Computed values

1. phenacite-type Ge3N4: PET-MAD-S 1.6 (machine-learned potential) volume 12.3 Å³/atom
2. InGa2SbN4 [P-42m]: SevenNet-l3i5 (machine-learned potential) elastic constant C44 25.60 GPa